First-principles data

[r2SCAN+rVV10] initially clean Pd(111) after adsorption of 22.9 H atoms per nm², surface area of 0.79 nm² per cell (remark: from a provisional projection; its electronic state is in doubt; r2SCAN+rVV10's magnetism here may be an artefact): mean H-Pd ICOHP (added H bonded to 3 Pd, in an fcc hollow) = -1.66 eV, mean H-Pd bond order ICOBI (added H bonded to 3 Pd, in an fcc hollow) = 0.24